| Compound | Functional | Remark | Result |
|---|---|---|---|
| InAs0.75Sb0.25/AlSb on GaSb(001) | HSE06 with spin–orbit coupling | - | conduction band discontinuity ΔE$_{c}$ (positive if higher in the second layer) 1.324 eV; valence band discontinuity ΔE$_{v}$ (positive if higher in the first layer) 0.074 eV; calculated E$_{g}$(first layer) 0.059 eV; calculated E$_{g}$(second layer) 1.456 eV |
| β-Al$_{0.75}$Ga$_{1.25}$O$_{3}$/β-Al$_{0.75}$In$_{0.25}$GaO$_{3}$, (010) orientation, at the in-plane lattice constant of β-Al$_{0.75}$Ga$_{1.25}$O$_{3}$ | a dielectric-dependent hybrid with spin–orbit coupling | - | conduction band discontinuity ΔE$_{c}$ (positive if higher in the second layer) -0.293 eV; calculated E$_{g}$(first layer) 5.973 eV; calculated E$_{g}$(second layer) 5.644 eV |
| In$_{0.375}$Ga$_{0.625}$P/aluminum arsenide, (110) orientation, at the in-plane lattice constant of GaAs | HSE06 with spin–orbit coupling | - | conduction band discontinuity ΔE$_{c}$ (positive if higher in the second layer) -0.080 eV; valence band discontinuity ΔE$_{v}$ (positive if higher in the first layer) 0.114 eV; calculated E$_{g}$(first layer) 1.935 eV; calculated E$_{g}$(second layer) 1.969 eV |
| K$_{0.5}$Na$_{0.5}$Ta$_{0.5}$Nb$_{0.5}$O$_{3}$/LaAl$_{0.25}$Sc$_{0.75}$O$_{3}$, (001) orientation, at the in-plane lattice constant of K$_{0.5}$Na$_{0.5}$Ta$_{0.5}$Nb$_{0.5}$O$_{3}$ | a dielectric-dependent hybrid with spin–orbit coupling | this method failed a lab check: barrier for electrons | conduction band discontinuity ΔE$_{c}$ (positive if higher in the second layer) 2.927 eV |
| Si$_{0.875}$Ge$_{0.125}$/silicon, (001) orientation, at the in-plane lattice constant of Si$_{0.875}$Ge$_{0.125}$ | HSE06 with spin–orbit coupling | - | conduction band discontinuity ΔE$_{c}$ (positive if higher in the second layer) -0.100 eV; valence band discontinuity ΔE$_{v}$ (positive if higher in the first layer) 0.077 eV; calculated E$_{g}$(first layer) 1.071 eV; calculated E$_{g}$(second layer) 1.047 eV |
| GaSb/Hg0.1875Cd0.8125S0.75Te0.25 on GaSb(110) | HSE06 with spin–orbit coupling | this method failed a lab check: barrier for electrons | conduction band discontinuity ΔE$_{c}$ (positive if higher in the second layer) -0.776 eV |
| gallium arsenide/GaAs$_{0.875}$P$_{0.125}$, (110) orientation, at the in-plane lattice constant of GaAs | HSE06 with spin–orbit coupling | - | conduction band discontinuity ΔE$_{c}$ (positive if higher in the second layer) 0.047 eV; valence band discontinuity ΔE$_{v}$ (positive if higher in the first layer) 0.035 eV; calculated E$_{g}$(first layer) 1.304 eV; calculated E$_{g}$(second layer) 1.387 eV |
| In$_{0.0625}$Al$_{0.9375}$As$_{0.625}$Sb$_{0.375}$/In$_{0.1875}$Ga$_{0.8125}$As$_{0.6875}$Sb$_{0.3125}$, (001) orientation, at the in-plane lattice constant of InP | HSE06 with spin–orbit coupling | - | conduction band discontinuity ΔE$_{c}$ (positive if higher in the second layer) -0.609 eV; valence band discontinuity ΔE$_{v}$ (positive if higher in the first layer) -0.375 eV; calculated E$_{g}$(first layer) 1.553 eV; calculated E$_{g}$(second layer) 0.569 eV |